Simulation summary

| crystal | symmetry | case | method | remark | conduction band minimum below the vacuum level [eV] |
|---|---|---|---|---|---|
| InGa2Al2Sb5 | No. 8 | (010) surface plane, 8.8 Å thick | HSE | - | 3.80 |
| InGa3N2As2 | No. 160 | (11-20) surface plane, 5.4 Å thick | DFT-LDA | - | 4.74 |
| SrW2O6 | No. 12 | (010) surface plane, 13.2 Å thick | r²SCAN | - | 4.51 |
| MgCN2 | No. 122 | (110) surface plane, 6.3 Å thick | GGA-PBEsol | - | 2.20 |
| AcZnPO | No. 129 | (100) surface plane, 6.1 Å thick | HISS | - | 2.67 |
| NaBC | No. 194 | (11-20) surface plane, 8.4 Å thick | r2SCAN+D3(BJ)-ATM | - | 1.72 |
| NiBi2F8 | - | Sn_Bi in a sheet, 1 out of 6 | GGA-PBEsol | not the ground state; doubtful | 6.16 |
| pyrite-type FeTe2 | - | (001) surface plane, 15.4 Å thick | vdW-DF3-opt2 | - | 4.75 |
| Mg3Hg2Se5 | No. 119 | (100) surface plane, 4.3 Å thick | HISS | - | 3.66 |
| HfP2O6F2 | No. 164 | sheet, 2-layer slab | r2SCAN+D3(BJ)-ATM | - | 2.78 |
| ZnBi2O4 | No. 12 | (010) surface plane, 5.1 Å thick | BEEF-vdW | - | 3.35 |
| Rb2NaMnH6 | No. 164 | (11-20) surface plane, 5.9 Å thick | r2SCAN+SOC | - | 1.13 |
| Ga4TeSeS2 | - | As substituting for Se in a sheet, 1 in 4 | HSE | doubtful | 5.09 |
| LiBa2CuP2 | P-6m2 | (11-20) surface, 10.7 Å film | GGA-PBEsol | - | 2.38 |
| Ag2SiTe3 | No. 14 | (010) surface plane, 10.9 Å thick | WC | - | 4.13 |
| Ca2ZrSnS6 | No. 14 | (010) surface plane, 14.0 Å thick | r²SCAN | - | 5.18 |
| MgPb3SnS5 | R3m | (11-20) surface, 8.1 Å film | BLYP | doubtful: the cells may differ in a second way, such as a distortion that only some of them made, so their differences needn't come from the stated change | 2.76 |
| Li2PbGeS3Se | No. 8 | (010) surface plane, 9.2 Å thick | GGA-PBEsol | - | 3.14 |
| In2PAs | No. 8 | (010) surface plane, 10.6 Å thick | DFT-LDA | - | 4.33 |
| Tl2Cu2HfSe4 | No. 12 | (010) surface plane, 5.8 Å thick | r²SCAN | - | 3.59 |
| Ca2CdO3 | No. 71 | (001) surface plane, 5.0 Å thick | GGA-PBEsol | - | 2.18 |
| In2PSb | - | (110) film, thickness ≈ 9 Å, As substituted for the outermost P | GGA-PBEsol | - | 3.86 |
| PbCdOCl2 | No. 14 | (001) surface plane, 8.9 Å thick | DFT-LDA | - | 4.55 |
| CdHgOSe | No. 29 | (100) surface plane, 6.7 Å thick | GGA-PBEsol | - | 4.83 |